First-principles data

With transition-state theory on r2SCAN+rVV10, we obtain for the reaction C3H4F3S* → C3H4F3* + S* at a full inhibitor layer of CF3C2H4SH (bound by CF3C2H4SH → C3H4SF3* + ½ H2; 6.1 per nm²) on W (110), bare (surface cell area 1.48 nm²) (remark: this method missed its lab check on layers' densities and losses; the loss may only thin the layer; the product can fall back, so it assumes a further step that takes 1 s; the products may lie far above their lowest places; the top and products are at different molecules of the layer; with estimated vibrations) a log10 of the net rate per site in s⁻¹, ignoring competing reactions (150 °C) of 5.8, a log10 of the net rate per site in s⁻¹, ignoring competing reactions (250 °C) of 4.6, a log10 of the net rate per site in s⁻¹, ignoring competing reactions (350 °C) of 3.8 and a log10 of the net rate per site in s⁻¹, ignoring competing reactions (450 °C) of 3.2. Calculations on H2 adsorbed on a full inhibitor layer of acetic acid (bound by AcOH + OH* → C2H3O2* + H2O; 4.1 per nm²) on a-MoO3 with 4.1 OH/nm² (Mo native oxide model) (surface cell area 1.46 nm²) with transition-state theory on HSE06-D3(BJ)//r2SCAN+rVV10 (remark: r2SCAN+rVV10 missed its lab check on layers' densities and losses; one patch of a glass that a learned potential made; the reference surface relaxed to a lower form) yield a log10 of the rate constant of molecular desorption in s⁻¹ (150 °C) of 12.8, a log10 of the rate constant of molecular desorption in s⁻¹ (250 °C) of 12.8, a log10 of the rate constant of molecular desorption in s⁻¹ (350 °C) of 12.8 and a log10 of the rate constant of molecular desorption in s⁻¹ (450 °C) of 12.7. Calculations on the reaction Mo(CO)6 → Mo(CO)5* + CO on aminated m-HfO2(001) (3.8 μ-NH2 and 3.8 μ-OH per nm²) (surface cell area 1.06 nm²) with HSE06-D3(BJ)//r2SCAN+rVV10 (remark: r2SCAN+rVV10 missed its lab check on barriers; the slab has a lower form) yield an activation barrier (from the adsorbed state) of 1.33 eV and a transition-state energy (relative to the separated reactants) of 0.57 eV. Calculations on the reaction Ru(tmm)(CO)3 → C7H5O3Ru* + H* (by C-H scission; Ru(tmm)(CO)3 = tricarbonyl(trimethylenemethane)ruthenium) at a full inhibitor layer of butylphosphonic acid (bound by BuPO3H2 → PC4H10O3* + ½ H2; 4.8 per nm²), less one molecule per cell, on bare Pt(111) (1.67 nm² cell, gas at 10 Pa) with transition-state theory on rev-vdW-DF2//r2SCAN+rVV10 (remark: not checked against measurements; an unconfirmed saddle; the reference layer relaxed to a lower form; with estimated vibrations) yield a Arrhenius activation energy of the reaction from the adsorbed state (250 °C) of 1.66 eV, a log10 of the rate constant of the reaction from the adsorbed state in s⁻¹ (250 °C) of -4.3, a log10 of the reverse rate constant in s⁻¹ (250 °C) of -6.1 and a log10 of the reaction probability per collision (250 °C) of -16.9. Calculations on the reaction HfCp(NMe2)3 → C11H22HfN3* + H* (by C-H scission; HfCp(NMe2)3 = (cyclopentadienyl)tris(dimethylamido)hafnium) at a full inhibitor layer of octylphosphonic acid (bound by OctPO3H2 → PC8H18O3* + ½ H2; 5.4 per nm²) on Cu (111), bare (1.48 nm² surface unit cell, gas-phase pressure of 10 Pa) with transition-state theory on r2SCAN+rVV10 (remark: not checked against measurements; a surface atom is drawn up, over an unknown barrier; from a constrained structure, not a true saddle; its electronic state is in doubt; with estimated vibrations) yield a Arrhenius activation energy of the reaction from the adsorbed state (250 °C) of 4.69 eV, a log10 of the prefactor of the reaction from the adsorbed state in s⁻¹ (250 °C) of 12.7, a log10 of the rate constant of the reaction from the adsorbed state in s⁻¹ (250 °C) of -32.4 and a log10 of the reaction probability per collision (250 °C) of -47.2. With transition-state theory on rev-vdW-DF2//r2SCAN+rVV10, we obtain for the reaction Ir(acac)3 → C15H20IrO6* + H* (by C-H scission; Ir(acac)3 = tris(acetylacetonato)iridium) on bare Ru(0001) (1.57 nm² cell, gas at 10 Pa) (remark: this method missed its lab check on sticking probabilities) a log10 of the reverse rate constant in s⁻¹ (250 °C) of 5.5 and a log10 of the reaction probability per collision (250 °C) of 0.0. Calculations on the reaction Ru(chd)(CO)2* + H2 → RuH(CO)2(chd·H)* (and then RuC8H10O2 leaves to the gas) on TiN(111), with a full layer of O in the places of the next N, and H on one O in three, carrying the product of Ru(chd)(CO)3 → Ru(chd)(CO)2* + CO (0.93 nm² cell) with RPBE//r2SCAN+rVV10 (remark: not checked against measurements) yield a reaction energy (from the separated reactants to the adsorbed products) of -0.60 eV, a reaction energy (from the separated reactants to the separated products) of -0.78 eV and a desorption energy of the gaseous product of -0.18 eV. With rev-vdW-DF2//r2SCAN+rVV10, we obtain for the reaction Si-H* + SiH3Cl → Si-SiH3* + HCl on hydrogen-passivated Si0.5Ge0.5(100)-(2×1) surface with a single H on every dimer atom (surface cell area 1.22 nm²) (remark: r2SCAN+rVV10 missed its lab check on barriers; one random arrangement of the alloy) an activation barrier (from the adsorbed state) of 1.69 eV and a transition-state energy (relative to the separated reactants) of 1.43 eV. Calculations on tetrakis(ethylmethylamido)hafnium adsorbed on amorphous SiO2 surface with a Si-CH3 density of 4.1 nm⁻² (surface cell area 1.45 nm²) with transition-state theory on optB88-vdW//r2SCAN+rVV10 (remark: not checked against measurements; one patch of a glass that a learned potential made; the slab may have a lower form) yield a Arrhenius activation energy of molecular desorption (250 °C) of 1.11 eV, a log10 of the rate constant of molecular desorption in s⁻¹ (150 °C) of 6.0, a log10 of the rate constant of molecular desorption in s⁻¹ (250 °C) of 8.5, a log10 of the rate constant of molecular desorption in s⁻¹ (350 °C) of 10.2 and a log10 of the rate constant of molecular desorption in s⁻¹ (450 °C) of 11.4. Calculations on the reaction Mo(CO)6 → MoC5O5* + CO* on bare NiSi(010) surface, indexed in Pnma with b as the shortest axis (1.13 nm² surface unit cell, gas-phase pressure of 10 Pa) with transition-state theory on optB88-vdW//r2SCAN+rVV10 (remark: r2SCAN+rVV10 missed its lab check on sticking probabilities; the slab has a lower form) yield a Arrhenius activation energy of the reaction from the adsorbed state (250 °C) of 0.88 eV, a log10 of the rate constant of the reaction from the adsorbed state in s⁻¹ (250 °C) of 6.4, a log10 of the reverse rate constant in s⁻¹ (250 °C) of -1.9 and a log10 of the forward rate per site in s⁻¹, ignoring the reverse reaction (250 °C) of 0.8. With transition-state theory on ωB97M-V//r2SCAN+rVV10 (no better than guessing on published processes), we obtain for the initial uptake of HfCl4 with no inhibitor on Si(110) fully terminated by H, one per topmost Si atom, versus a-SiO2 bearing 4.1 OH nm⁻² (precursor partial pressure 10 Pa) (remark: r2SCAN+rVV10 missed its lab check on sticking probabilities; first steps on ideal surfaces, not a film's selectivity; one patch of a glass that a learned potential made; the limits are for a further step that takes 1 s or no time; the slab has a lower form; this approach missed its lab check on selectivity) a lower limit of log10 of the uptake rate on H-terminated Si(110) over that on SiO2 (150 °C) of -26.3, a lower limit of log10 of the uptake rate on H-terminated Si(110) over that on SiO2 (250 °C) of -22.1, a lower limit of log10 of the uptake rate on H-terminated Si(110) over that on SiO2 (350 °C) of -19.1, a upper limit of log10 of the uptake rate on H-terminated Si(110) over that on SiO2 (150 °C) of -17.8, a upper limit of log10 of the uptake rate on H-terminated Si(110) over that on SiO2 (250 °C) of -15.2 and a upper limit of log10 of the uptake rate on H-terminated Si(110) over that on SiO2 (350 °C) of -13.4. Calculations on the reaction CoCp2 → C10H9Co* + H* (by C-H scission; CoCp2 = bis(cyclopentadienyl)cobalt) at a full inhibitor layer of acetic acid (bound by AcOH → C2H3O2* + ½ H2; 6.8 per nm²) on bare Co(0001) (1.47 nm² cell, gas at 10 Pa) with transition-state theory on optB88-vdW//r2SCAN+rVV10 (remark: not checked against measurements; an unconfirmed saddle; its electronic state is in doubt; the inhibitors move aside, over an unknown barrier; with estimated vibrations) yield a Arrhenius activation energy of the reaction from the adsorbed state (250 °C) of 2.52 eV, a log10 of the rate constant of the reaction from the adsorbed state in s⁻¹ (250 °C) of -13.1, a log10 of the reverse rate constant in s⁻¹ (250 °C) of 6.5 and a log10 of the reaction probability per collision (250 °C) of -26.5. Calculations on the reaction Zr(NMe2)4 → Zr(NMe2)4* (between the inhibitors; Zr(NMe2)4 = tetrakis(dimethylamido)zirconium) at a full inhibitor layer of butanethiol (bound by BuSH + OH* → C4H9S* + H2O; 3.0 per nm²), less one molecule per cell, on hydroxylated monoclinic ZrO2(-111), with 4.5 bridging OH per nm² (1.33 nm² cell) with ωB97M-V//r2SCAN+rVV10 (remark: not checked against measurements) yield a reaction energy (from the separated reactants to the adsorbed products) of -2.31 eV. With r2SCAN+rVV10, we obtain for the reaction O-H* + MoO2Cl2 → O-MoO2Cl* + HCl at a full inhibitor layer of 3-hexyne (bound by hexyne + H* → C6H11*; 2.8 per nm²) on wurtzite-type CoO(0001) surface with a bridging OH coverage of 5.7 nm⁻² (model of the native oxide of Co) (surface cell area 1.40 nm²) (remark: not checked against measurements; a higher saddle may lie on the way; an unconfirmed saddle) a transition-state energy (relative to the separated reactants) of 0.65 eV, an activation barrier (from the adsorbed state) of 1.14 eV and a shift of the transition-state energy by the inhibitor (inhibited less uninhibited surface, each at its best site) of 2.29 eV. With r2SCAN+rVV10, we obtain for the reaction CCTBA → Co2(CO)5(C6H10)* + CO (CCTBA = dicobalt hexacarbonyl tert-butylacetylene) on a-Si3N4 with an areal density of 4.3 per nm² for NH2 and 4.3 per nm² for NH (surface cell area 1.16 nm²) (remark: one patch of a glass that a learned potential made; the reference surface relaxed to a lower form; the slab has a lower form) a Bader charge of the reacting N atom at the transition state of -1.60 e, a Bader charge of the reacting Co atom at the transition state of 0.69 e and a Bader charge of the reacting C atom at the transition state of 1.16 e. Calculations on the reaction MoO2Cl2 → MoO2Cl* + Cl* at a full inhibitor layer of aniline (bound by aniline → C6H6N* + ½ H2; 3.9 per nm²), less one molecule per cell, on clean c-TaN(100), distorted (1.54 nm² surface unit cell, gas-phase pressure of 10 Pa) with transition-state theory on rev-vdW-DF2//r2SCAN+rVV10 (remark: not checked against measurements; from a constrained structure, not a true saddle; its electronic state is in doubt; the ideal slab's distortion is peculiar to this cell; with estimated vibrations) yield a log10 of the net rate per site in s⁻¹, ignoring competing reactions (250 °C) of 4.2, a log10 of the net rate per site in s⁻¹, ignoring competing reactions (400 °C) of 4.2 and a log10 of the net rate per site in s⁻¹, ignoring competing reactions (550 °C) of 4.1. Calculations on the reaction C6H6N* + H* → aniline at a full inhibitor layer of aniline (bound by aniline + OH* → C6H6N* + H2O; 3.3 per nm²) on hydroxylated h-La2O3(0001) with 10.0 OH nm⁻² (surface cell area 1.20 nm²) with r2SCAN+rVV10 (remark: this method missed its lab check on layers' densities and losses; the slab has a lower form; the surface has many forms, and lower ones may exist) yield an activation barrier of 0.76 eV and a reaction energy (to the adsorbed products) of 0.45 eV. Calculations on the reaction O-H* + Hf(NMe2)4 → O-Hf(NMe2)3* + HNMe2 (Hf(NMe2)4 = tetrakis(dimethylamido)hafnium) at a full inhibitor layer of (dimethylamino)trimethylsilane (bound by SiMe3(NMe2) + H* → SiC3H9* + C2H7N; 2.5 per nm²) on amorphous Si2N2O (1.7 NH2/nm², 3.4 OH/nm², 3.4 NH/nm²) (1.18 nm² surface unit cell, gas-phase pressure of 10 Pa) with transition-state theory on HSE06-D3(BJ)//r2SCAN+rVV10 (remark: not checked against measurements; from a constrained structure, not a true saddle; its edge-sharing tetrahedra may be unusually reactive; one patch of a glass that a learned potential made; the slab has a lower form; with estimated vibrations) yield a log10 of the rate constant of the reaction from the adsorbed state in s⁻¹ (250 °C) of -35.0.